{"formula": "CaLa2Te4", "sg": "I-42d", "xc": "r2SCAN+rVV10", "barycentre of the filled part of the Te 5p band referenced to the valence band edge E_v [eV]": -1.99}
{"formula": "Ga₄SnTe₇", "sg": "Pc, monoclinic", "xc": "r2SCAN+rVV10", "barycentre of the filled part of the Sn 5p band referenced to the valence band edge E_v [eV]": -2.29, "number of 5s electrons per tellurium atom in filled states": 1.7, "barycentre of the filled part of the Te 5s band referenced to the valence band edge E_v [eV]": -10.74, "number of 5p electrons per tellurium atom in filled states": 4.2, "barycentre of the filled part of the Te 5p band referenced to the valence band edge E_v [eV]": -2.28}